We ran r2SCAN on r2SCAN+rVV10 geometries on the adsorbed product of the step AlMe3 → AlMe2* + Me* on bare Mo(110) (coverage 0.89 per nm²) (remark: the product may have lower forms) and found that its post-adsorption work function φ is 4.23 eV.
We ran r2SCAN on r2SCAN+rVV10 geometries on reacted MoOCl4 (split into ClMoO (on Ru) and 3 × Cl (on Ru)) on pristine Ru(0001) (coverage 0.99 × 10¹⁴ cm⁻²) (remark: other products may be lower) and found that its post-adsorption work function φ is 5.16 eV.